1. rhombohedral KSr2InBr6 (R3): r2SCAN+rVV10 energy above hull 69 meV/atom, cohesive energy 3.58 eV/atom, density 3.56 g/cm³
2. hexagonal Er2RhSi3 (P6_3/mmc): DFT-r2SCAN (remark: 4f levels left out) calculated band gap 0.00 eV